{"compound": "CuGa2LiS2Se2", "space_group": "C2, No. 5", "method": "HSE06 hybrid DFT", "computed band gap [eV]": 2.01}
{"compound": "Nb3VP4", "space_group": "P3m1", "method": "WC", "density of states within about 0.2 eV of the Fermi level [states/eV per atom]": 0.625}